With r2SCAN, we obtain for CsRb2Au3As2 [R-3m, #166] a formation energy of -0.61 eV/atom.
Calculations on BaAuGe [P6_3/mmc, #194] with HSE06 (remark: doubtful: it includes the strain energy of another functional's geometry) yield a formation energy of -0.64 eV/atom.
Calculations on BiAlS3 [P2_1/m, #11] with PBEsol yield a formation energy of -0.73 eV/atom.
Calculations on Nb5Ni [Cmmm, #65] with MACE-MPA-0 (machine-learned potential) yield a formation energy of -0.03 eV/atom.
Calculations on Al2Ir [Pmmm, #47] with PBEsol yield a formation energy of -0.61 eV/atom.
With PBEsol, we obtain for WCo5 [P-62m] a formation energy of -0.01 eV/atom.
With PBEsol, we obtain for NaAu3ZrTe4 [P-43m, #215] a formation energy of -0.42 eV/atom.
Calculations on Ca4PbTe5 [I4/mmm, #139] with WC (remark: doubtful: it includes the strain energy of another functional's geometry) yield a formation energy of -1.46 eV/atom.
Calculations on Sn4S3Te [C2/m, #12] with rSCAN (remark: doubtful: it includes the strain energy of another functional's geometry) yield a formation energy of -0.35 eV/atom.
Calculations on VWB4 [Immm, #71] with RPA@PBEsol (remark: doubtful: it includes the strain energy of another functional's geometry) yield a formation energy of -0.40 eV/atom.
With LAK, we obtain for ZrTi2SSe5 [Cm] (remark: doubtful: it includes the strain energy of another functional's geometry) a formation energy of -1.33 eV/atom.
Calculations on Zr2PdP3 [P-4m2, #115] with PBEsol yield a formation energy of -1.00 eV/atom.
With BLYP, we obtain for NbSiP [P4/nmm, #129] a formation energy of -0.46 eV/atom.
With RPA@r2SCAN, we obtain for Cs2NaInH6 [Fm-3m, #225] a formation energy of -0.19 eV/atom.
With r2SCAN+SOC, we obtain for In2Ga2PSbAs2 [Pm] a formation energy of -0.33 eV/atom.
With MS1, we obtain for Ca2PbI6 [C2/m, #12] (remark: doubtful: it includes the strain energy of another functional's geometry) a formation energy of -1.45 eV/atom.
With HSE06, we obtain for Ge2BiSbTe5 [Cm, #8] a formation energy of -0.08 eV/atom.
With r2SCAN, we obtain for PbSi5 [C2/m, #12] a formation energy of 0.18 eV/atom.
With PBEsol, we obtain for Cd2La3In [P4/mmm, #123] a formation energy of -0.37 eV/atom.
With HSE06+D3(BJ), we obtain for HfGe3S2Se6 [Pm, #6] a formation energy of -0.52 eV/atom.
With PET-OMat-S (machine-learned potential), we obtain for potassium azide (KN3) [R-3m, #166] a formation energy of -0.25 eV/atom. In the lab, KN3 (I4/mcm) shows a formation enthalpy of -0.33 kcal/mol.
Calculations on V4W [R-3m, #166] with HSE06 yield a formation energy of -0.03 eV/atom.
With PET-OMAD-S (machine-learned potential), we obtain for Ta4Pd [Fmmm, #69] a formation energy of -0.11 eV/atom.
With PET-MAD-S 1.6 (machine-learned potential), we obtain for TaV3 [Fm-3m, #225] a formation energy of 0.02 eV/atom.